First-principles data

Sr3Pd2As3 in Cmcm by r2SCAN meta-GGA -> near-Fermi-level density of states (DOS, window half-width ≈ 0.4 eV) 0.352 states/eV per atom
hexagonal YSi2 by HISS -> near-Fermi-level density of states (DOS, window half-width ≈ 0.4 eV) 0.461 states/eV per atom
Ca3InNSb2 in Immm, substitutional Te on the Sb site, substituted fraction x = 1/10 by r2SCAN+SOC -> near-Fermi-level density of states (DOS, window half-width ≈ 0.4 eV) 0.109 states/eV per atom
MnPdCoNi5 in Amm2 by DFT (PBEsol) -> near-Fermi-level density of states (DOS, window half-width ≈ 0.4 eV) 1.249 states/eV per atom, electron spin polarization in an energy window around EF -38.37 %, largest atomic spin magnetic moment 3.086 μB, excess enthalpy over a mechanical mixture of P-6m2 MnPdNi6 and P-6m2 MnPdCo6 -5.192 meV atom⁻¹
SrPt2In2 in P-1, Pb substituting for In (4-fold site), 1 in 12 by r2SCAN+rVV10+SOC -> near-Fermi-level density of states (DOS, window half-width ≈ 0.4 eV) 0.453 states/eV per atom
Sr2IrRh4Sb3 in P-4m2, neutral vacancy on the Rh sublattice (site 1 of 3), 30-atom supercell by HISS -> near-Fermi-level density of states (DOS, window half-width ≈ 0.4 eV) 0.473 states/eV per atom
GeSi3C3Sn in P1, neutral vacancy on the Si sublattice (site 6 of 6), 32-atom supercell by DFT-LDA -> near-Fermi-level density of states (DOS, window half-width ≈ 0.4 eV) 0.181 states/eV per atom
Mg8Au3Bi2 in Cmmm, neutral Mg vacancy (11-fold site), 26-atom cell by r2SCAN+rVV10 -> near-Fermi-level density of states (DOS, window half-width ≈ 0.4 eV) 0.298 states/eV per atom
Sc4Te4Se in C2/m by HSE06 hybrid DFT -> near-Fermi-level density of states (DOS, window half-width ≈ 0.4 eV) 0.353 states/eV per atom
La8Ge5As in I-4, neutral La vacancy (site 2 of 2), 28-atom cell by DFT (PBEsol) -> near-Fermi-level density of states (DOS, window half-width ≈ 0.4 eV) 0.654 states/eV per atom
Hf3AlCN in P-3m1, substitutional Si on the C site, substituted fraction x = 1/8 by r2SCAN meta-GGA (remark: doubtful: the average over energy may be far from the value at the Fermi level itself, and can even change the other way) -> near-Fermi-level density of states (DOS, window half-width ≈ 0.4 eV) 0.339 states/eV per atom
MgYAu2 in P4/mmm, neutral vacancy on the Y sublattice, 32-atom supercell by HSE12 -> near-Fermi-level density of states (DOS, window half-width ≈ 0.4 eV) 0.354 states/eV per atom
La2Ni3IrGe4 in P4mm, neutral antisite Ir on the Ni sublattice (5-fold site), 30-atom supercell by HSE12 -> near-Fermi-level density of states (DOS, window half-width ≈ 0.4 eV) 0.413 states/eV per atom
Ba3Ir4Ge16 in Fmmm, neutral vacancy on the Ge sublattice (site 1 of 4), 46-atom supercell by r2SCAN+D3(BJ) -> near-Fermi-level density of states (DOS, window half-width ≈ 0.4 eV) 0.388 states/eV per atom
SrPd3CuB in P6/mmm, Ag substituting for Pd, 1 in 18 by DFT (PBEsol) -> near-Fermi-level density of states (DOS, window half-width ≈ 0.4 eV) 0.309 states/eV per atom
Hf3Ta2C5 in C2/m, neutral vacancy on the Hf sublattice (site 1 of 2), 30-atom supercell by DFT-LDA -> near-Fermi-level density of states (DOS, window half-width ≈ 0.4 eV) 0.197 states/eV per atom